Cs2MgBrClI2 [Immm]; DFT (PBEsol); static k value 7.9
rhombohedral Al2ScIn2N5 [No. 160]; DFT (r2SCAN); static k value 10.7
rhombohedral BeK4P2 [No. 166]; DFT (PBEsol) (remark: doubtful); static k value 8.5
ZnO [I4/m]; DFT (PBEsol) (remark: doubtful); static k value 8.0; vs measured: ZnO (P63mc): static permittivity = 9.26
Sr2CdH6 [Fm-3m]; DFT (LDA) (remark: doubtful); static k value 24.9
MgB2C2 [I4/mcm]; DFT (PBEsol); static k value 34.6
LuSbO3 [R3m]; DFT (PBEsol); static k value 9.1
triclinic NbTaGa2Ba2O10 [No. 2], +1.2% biaxial strain in the (001) plane; DFT (PBEsol); static k value 28.2
orthorhombic InYN2 [No. 31]; DFT (PBEsol) (remark: doubtful); static k value 12.4
RbKCaSnO4 [P2/m], +3% biaxial strain in the (001) plane, other dimensions held; DFT (r2SCAN); static k value 13.2
monoclinic Ac4N2TeSeI2 [No. 8]; DFT (PBEsol) (remark: doubtful); static k value 14.1
monoclinic Sc4YLa3S12 [No. 6]; DFT (r2SCAN); static k value 21.4